WC run on MnNi3Zn4 (space group P4/mmm) finished: electronic density of states near the Fermi level (within about 0.4 eV) = 0.486 states/eV per atom, DOS spin polarization near E_F = -23.23 %, max. atomic spin moment m_s = 2.817 Bohr magnetons
r2SCAN run on Cd2Sn2SSe2Te (space group Pmm2, No. 25), 4/4 superlattice finished: electronic density of states near the Fermi level (within about 0.4 eV) = 0.101 states/eV per atom
r2SCAN run on Ta2TiCN2 (space group Pm, No. 6) finished: average distance between Ta and its 3 nearest neighbours = 2.105 Å
r2SCAN run on InTe, sheet, two layers, turned 180°, Te over a hollow finished: electron affinity χ = 3.90 eV
PBEsol run on CoPtNi (space group Imm2, No. 44) finished: a-axis lattice constant = 2.622 Å, cell parameter along the b axis = 3.574 Å, unit-cell parameter c = 7.753 Å, volumetric mass density = 14.29 g cm⁻³, mean distance to the closest neighbouring atom = 2.532 Å, average distance between Ni and its 12 nearest neighbours = 2.576 Å
PBE run on BaSrMn2O6 (space group P-3m1, No. 164), 2/2 superlattice (remark: not the ground state) finished: heat of formation = -2.25 eV per atom
PBE run on ZrRu3C (space group Pm-3m, No. 221) finished: electronic density of states near the Fermi level (within about 0.4 eV) = 0.351 states/eV per atom
rSCAN run on TaNbS2Te2 (space group P3m1) (remark: doubtful: the average over energy may be far from the value at the Fermi level itself, and can even change the other way) finished: electronic density of states near the Fermi level (within about 0.4 eV) = 0.706 states/eV per atom